Simulation summary

With r2SCAN+rVV10, we obtain for Cr₂CH₂ [#164] a site magnetic moment (max.) of 1.99 Bohr magnetons, a saturation magnetization of 0.11 T, a modulus of the electron spin polarization P(EF) of 11 % and a magnetic energy difference ΔE = E_other − EFM (lowest-energy other order) of -34.9 meV per magnetic atom. With r2SCAN+U, we obtain for AlFeO₈P₂ [#1] a site magnetic moment (max.) of 3.85 Bohr magnetons, a saturation magnetization of 0.00 T and a magnetic energy difference ΔE = E_other − EFM (lowest-energy other order) of -3.3 meV per magnetic atom. Calculations on CrSi₈V₃ [#21] with DFT-r2SCAN yield a site magnetic moment (max.) of 0.92 Bohr magnetons, a saturation magnetization of 0.00 T, a modulus of the electron spin polarization P(EF) of 0.0 % and a magnetic energy difference ΔE = E_other − EFM (lowest-energy other order) of -13 meV per magnetic atom. With DFT-r2SCAN, we obtain for Cu₃Fe₅S₈ [#26] a site magnetic moment (max.) of 3.38 Bohr magnetons, a saturation magnetization of 0.00 T and a magnetic energy difference ΔE = E_other − EFM (lowest-energy other order) of -385 meV per magnetic atom. With r2SCAN+rVV10, we obtain for CuGd₂KS₄ [#63] a site magnetic moment (max.) of 6.95 Bohr magnetons, a saturation magnetization of 0.00 T and a magnetic energy difference ΔE = E_other − EFM (lowest-energy other order) of -4 meV per magnetic atom. Calculations on vanadium(II) fluoride [#60] with r2SCAN+U yield a site magnetic moment (max.) of 2.28 Bohr magnetons, a saturation magnetization of 0.00 T and a magnetic energy difference ΔE = E_other − EFM (lowest-energy other order) of -8 meV per magnetic atom. With DFT-r2SCAN, we obtain for Au₂Mn₂Ti [#139] a site magnetic moment (max.) of 4.02 Bohr magnetons, a saturation magnetization of 0.00 T, a modulus of the electron spin polarization P(EF) of 0.0 % and a magnetic energy difference ΔE = E_other − EFM (lowest-energy other order) of -174 meV per magnetic atom. With DFT-HSE06, we obtain for AgCl₆Cs₂Na [#225] a site magnetic moment (max.) of 0.64 Bohr magnetons, a saturation magnetization of 0.00 T and a magnetic energy difference ΔE = E_other − EFM (lowest-energy other order) of -23 meV per magnetic atom.